α-Al<sub>2</sub>O<sub>3</sub>(0001) slab with a fluorinated surface holding 15.3 F per nm², ligand transfer F* + AlCl(CH3)2 → CH3* + AlFCl(CH3), which hands CH3 to a top Al atom (originally bonded to 3 O and 3 F), 1.37 nm² surface cell by r²SCAN+rVV10 (remark: not checked against measurements; a surface atom is also pulled from its site) -> reaction energy (from the separated reactants to the adsorbed products, before desorption) 0.56 eV
otherwise Cl-saturated Si(001)(2×1) containing rebonded SB steps, reaction CH3* + H* → CH4(g) (recombinative desorption) at two neighbouring rebonded atoms at a step's foot (Si-CH3 and Si-H), 4.73 nm² surface cell by r²SCAN+rVV10 (remark: not checked against measurements; a state with two lone dangling bonds may have a lower, spin-polarized form) -> reaction energy (to the separated products) 2.19 eV, reaction energy (to the adsorbed products, before desorption) 2.04 eV, desorption energy of the gaseous product 0.15 eV
Ti(CH<sub>3</sub>)Cl<sub>3</sub>* + AlH<sub>3</sub>* -> Ti(CH<sub>3</sub>)Cl<sub>2</sub>* + AlH<sub>3</sub>Cl* on γ-TiAl(110) with Al termination by optB88-vdW//rev-vdW-DF2 (remark: this method puts whole depositions too far uphill; a bond is so stretched that an adsorbate may be little more than its pieces) -> reaction energy (each species adsorbed separately) -0.13 eV
bare Mo(110), reaction SiH3(NiPr2) → C6H16NSi* + H* (by C-H scission; SiH3(NiPr2) = (diisopropylamino)silane), 1.12 nm² cell by r²SCAN+rVV10 (remark: not checked against measurements) -> reaction energy (from the separated reactants to the adsorbed products) -3.34 eV
reaction Al(EtCp)I2* → AlI2* + (EtCp)* on Al/Co-terminated CoAl(110) by rev-vdW-DF2 (remark: this method puts whole depositions too far uphill; a bond is so stretched that an adsorbate may be little more than its pieces) -> reaction energy (each species adsorbed separately) 0.18 eV
CH<sub>2</sub>C(CH)CH<sub>2</sub>(ads) → CH<sub>2</sub>CCH<sub>2</sub>(ads) + CH(ads) on mixed-terminated (Al/Ir) IrAl(110) by rev-vdW-DF2 (remark: not checked against measurements) -> reaction energy (each species adsorbed separately) 0.27 eV
amorphous SiO2 with 4.1 OH per nm², carrying the product of O-H* + Mo(cht)(CO)3 → O-Mo(CO)3(cht·H)*, reaction Mo(CO)3(cht·H)* + H2 → MoH(CO)3(cht·H)* + H* (with that H on an atom that held the fragment), 1.45 nm² supercell by HSE06-D3(BJ)//r²SCAN+rVV10 (remark: not checked against measurements; a product has no bond to the surface, and might desorb; one patch of a glass that a learned potential made; other bonds change too; the reference surface relaxed to a lower form; the slab has a lower form) -> reaction energy (from the separated reactants to the adsorbed products) -0.13 eV
clean (100)-oriented TiN surface, reaction Ru(EtCp)2 → C14H17Ru* + H* (by C-H scission, on the surface's metal atoms; Ru(EtCp)2 = bis(ethylcyclopentadienyl)ruthenium) at a full inhibitor layer of thiophene (bound by thiophene → C4H3S* + ½ H2; 3.9 per nm²), less one molecule per cell,, 1.78 nm² supercell by r²SCAN+rVV10 (remark: not checked against measurements; other bonds change too) -> reaction energy (from the separated reactants to the adsorbed products) 0.13 eV
the reaction CH2CH* → CH2C* + H* on Mo/Si-terminated tetragonal MoSi2(110) by optB88-vdW//rev-vdW-DF2 (remark: not checked against measurements) -> reaction energy (each species adsorbed separately) -0.29 eV
*CH<sub>3</sub>C(CH<sub>2</sub>)CHC(CH<sub>3</sub>)CH<sub>2</sub>O + *O → *CH<sub>3</sub>C(CH)CHC(CH<sub>3</sub>)CH<sub>2</sub>O + *OH on Ru(0001) by optB88-vdW//rev-vdW-DF2 (remark: not checked against measurements) -> reaction energy (each species adsorbed separately) 0.23 eV
*CH<sub>3</sub>N → *CH<sub>2</sub>N + *H on the Co/Si-terminated CoSi(100) facet by rev-vdW-DF2 (remark: not checked against measurements) -> reaction energy (each species adsorbed separately) 0.39 eV
clean (001) surface of germanium with 2×1 periodicity, reaction Ga (adatom) + Ge (top layer) → Ga (top layer) + Ge (adatom) (an adatom's exchange into the top layer), 2.56 nm² surface cell by HSE06-D3(BJ)//r²SCAN+rVV10 (remark: not checked against measurements) -> reaction energy 0.37 eV
loss of one H atom from adsorbed CH<sub>2</sub>C(CH)O to the Pt(111) surface, leaving CH<sub>2</sub>C(C)O* and H* by r²SCAN+rVV10//rev-vdW-DF2 (remark: not checked against measurements) -> reaction energy (each species adsorbed separately) -0.17 eV
IrCl(CO)* dissociation into IrCl* and CO* on Ir(111) by rev-vdW-DF2 (remark: this method puts whole depositions too far uphill) -> reaction energy (each species adsorbed separately) -0.28 eV
a-HfO<sub>2</sub> with a surface OH coverage of 6.7 per nm², reaction O-H* + Hf(NMe2)4 → O-Hf(NMe2)3* + HNMe2 (Hf(NMe2)4 = tetrakis(dimethylamido)hafnium) at a full inhibitor layer of trimethoxy(propyl)silane (bound by Si(nPr)(OMe)3 + H* → SiC5H13O2* + CH4O; 2.5 per nm²), 1.19 nm² supercell by optB88-vdW//r²SCAN+rVV10 (remark: not checked against measurements; one patch of a glass that a learned potential made) -> reaction energy (from the separated reactants to the adsorbed products) 0.44 eV, reaction energy (from the separated reactants to the separated products) 0.30 eV
reaction TiCpCl3* + Al* → TiCpCl2* + AlCl* on Al-terminated Al3Ti(110) by r²SCAN+rVV10//rev-vdW-DF2 (remark: this method puts whole depositions too far uphill; may include the slab's own magnetism) -> reaction energy (each species adsorbed separately) -1.22 eV
non-crystalline HfSiO<sub>4</sub>, reaction Si-O + H2O → Si-OH + H-O of one molecule with one Si-O bond, average of 3 typical bonds by PBE0-D3(BJ) on r²SCAN+rVV10 geometries (remark: the same calculation in r2SCAN+rVV10 missed its lab check on reaction energies; a learned potential made the glass; the search is unsure in glasses with a metal; at some sites the attacked bond doesn't fully break) -> reaction energy (from the free gas and the empty glass, negative if favourable) 0.22 eV
a-TiO<sub>2</sub> with a surface OH coverage of 4.1 per nm², reaction O-H* + MoCl5 → O-MoCl4* + HCl at a full inhibitor layer of 3-hexyne (bound by hexyne + H* → C6H11*; 2.7 per nm²), 1.46 nm² supercell by rev-vdW-DF2//r²SCAN+rVV10 (remark: not checked against measurements; one patch of a glass that a learned potential made) -> reaction energy (from the separated reactants to the separated products) -0.82 eV
*CH<sub>3</sub>CCH<sub>2</sub> → *CH<sub>2</sub>CCH<sub>2</sub> + *H on the Al/Rh-terminated RhAl(110) facet by r²SCAN+rVV10//rev-vdW-DF2 (remark: not checked against measurements) -> reaction energy (each species adsorbed separately) -0.13 eV
NH<sub>2</sub>/NH<sub>3</sub>-terminated AlN(0001), with NH<sub>2</sub> on 3/4 and NH<sub>3</sub> on 1/4 of the topmost Al atoms, reaction N-H* + RuCp2 → N-Ru(C5H5)* + CpH (RuCp2 = bis(cyclopentadienyl)ruthenium), 1.00 nm² supercell by optB88-vdW//r²SCAN+rVV10 (remark: not checked against measurements; the gaseous product is hardly bound there; the polar slab has an unscreened field) -> reaction energy (from the separated reactants to the adsorbed products) 2.73 eV
reaction chain-C6* → 2 CCC* on Si-terminated MnP-type RhSi(011) (axes b < a < c), chain-C6: a chain of bare carbon atoms by RPBE//rev-vdW-DF2 (remark: not checked against measurements) -> reaction energy (each species adsorbed separately) 1.29 eV
Ta(CH<sub>3</sub>)<sub>4</sub>Cl* → Ta(CH<sub>3</sub>)<sub>3</sub>Cl* + CH<sub>3</sub>* on Al-terminated Al<sub>3</sub>Ta(110) by rev-vdW-DF2 (remark: this method puts whole depositions too far uphill) -> reaction energy (each species adsorbed separately) -0.83 eV
the reaction C2H4* → CH2CH* + H* on Si-terminated PtSi(011) (axes b < a < c) by r²SCAN+rVV10//rev-vdW-DF2 (remark: not checked against measurements) -> reaction energy (each species adsorbed separately) 0.41 eV
loss of one Br atom from adsorbed WBr<sub>2</sub> to the W(110) surface, leaving WBr* and Br* by optB88-vdW//rev-vdW-DF2 (remark: this method puts whole depositions too far uphill) -> reaction energy (each species adsorbed separately) 0.03 eV
a-Ta<sub>2</sub>O<sub>5</sub> with a surface OH coverage of 4.7 per nm², reaction [C4H9O3P]H* + MoCl5 → [C4H9O3P]MoCl4* + HCl at a full inhibitor layer of butylphosphonic acid (bound by BuPO3H2 + OH* → PC4H10O3* + H2O; 4.7 per nm²), 1.27 nm² supercell by optB88-vdW//r²SCAN+rVV10 (remark: not checked against measurements; one patch of a glass that a learned potential made; the slab has a lower form) -> reaction energy (from the separated reactants to the separated products) 1.17 eV
amorphous MoO3 with 4.1 OH per nm² (a model of molybdenum's native oxide), reaction C2H5O* → C2H4 + OH* at a full inhibitor layer of ethanol (bound by EtOH + OH* → C2H5O* + H2O; 3.4 per nm²), 1.46 nm² cell by r²SCAN+rVV10 (remark: this method missed its lab check on layers' densities and losses; one patch of a glass that a learned potential made) -> reaction energy (to the separated products) 1.05 eV
the reaction CH3C(O)2CHC(CH3)O* → CH3C(CH)O* + CH3C(O)O* on Ni(111) by rev-vdW-DF2 (remark: not checked against measurements) -> reaction energy (each species adsorbed separately) -1.13 eV
HI* + * → H* + I* on Ni/Si-terminated NiSi(111), with * a surface site by optB88-vdW//rev-vdW-DF2 (remark: not checked against measurements) -> reaction energy (each species adsorbed separately) -1.92 eV
clean (001) surface of germanium with 2×1 periodicity, reaction As (second layer) + Ge (top layer) → As (top layer) + Ge (second layer) (direct exchange between the top two layers; the two bonded atoms swap places directly, with no adatom or vacancy to help), 2.56 nm² surface cell by rev-vdW-DF2//r²SCAN+rVV10 (remark: not checked against measurements) -> reaction energy -0.35 eV
CH<sub>3</sub>NH<sub>2</sub>(ads) → CH<sub>3</sub>(ads) + NH<sub>2</sub>(ads) on mixed-terminated (Al/Ni) NiAl(110) by optB88-vdW//rev-vdW-DF2 (remark: not checked against measurements) -> reaction energy (each species adsorbed separately) 0.37 eV
hydrogenated amorphous silicon nitride (a-SiN:H, 20 at.% H, Si<sub>44</sub>N<sub>62</sub>H<sub>26</sub> supercell), reaction Si-N + HF → Si-F + H-N of one molecule with one Si-N bond, for one 1.78 Å bond chosen for a low-energy transition state, attacked Si bonded to 4 N, leaving N bonded to 1 H and 2 Si at 112° and 133° to that bond by rev-vdW-DF2 on r²SCAN+rVV10 geometries (remark: the same calculation in r2SCAN+rVV10 missed its lab check on reaction energies; the glass is a bond-switching model; the attacked bond doesn't fully break) -> reaction energy (from the free gas and the empty glass, negative if favourable) -0.53 eV
reaction Al(Me-amd)(CH3)* → Al(Me-amd)* + CH3* on Al-terminated RuAl(100), Me-amd: N,N'-dimethylacetamidinate by optB88-vdW//rev-vdW-DF2 (remark: this method puts whole depositions too far uphill) -> reaction energy (each species adsorbed separately) 0.35 eV